Simulation summary

r2SCAN+U gives MnF2 in Pbcn a total magnetic moment per atom of 0.00 μB/atom.
r²SCAN gives Ca3Ag5 in P-62m a total magnetic moment per atom of 0.00 μB/atom.
r²SCAN predicts that Sc3AuN in Pm-3m (remark: the magnetic order is undecided) has a total magnetic moment per atom of 0.15 μB/atom.
r2SCAN+rVV10 predicts that ThAsS in P4/nmm has a total magnetic moment per atom of 0.00 μB/atom.
r2SCANh predicts that Bi11Sc12O44(PO4) in C2 has a total magnetic moment per atom of 0.00 μB/atom.
r2SCAN+rVV10 predicts that NiSi3P4 in I-42m has a total magnetic moment per atom of 0.00 μB/atom.
r2SCAN+rVV10 gives InAsTe3 in R3m a total magnetic moment per atom of 0.00 μB/atom.
r²SCAN gives Th3Rh7Be2 in R-3m a total magnetic moment per atom of 0.00 μB/atom.
r2SCAN+rVV10 gives C49-TiSi2 a total magnetic moment per atom of 0.00 μB/atom.
r2SCAN+rVV10 gives TbSeBr in Pmmn (remark: 4f moments left out) a total magnetic moment per atom of 0.00 μB/atom.
r²SCAN predicts that Co2MnGe in P4/mmm has a total magnetic moment per atom of 1.25 μB/atom. When Co2MnGe (Fm-3m) is measured, the saturation moment per atom is 1.27 μB (magnetisation measurement).
r2SCAN+rVV10 predicts that Y5Pt3 in P6_3/mcm has a total magnetic moment per atom of 0.00 μB/atom.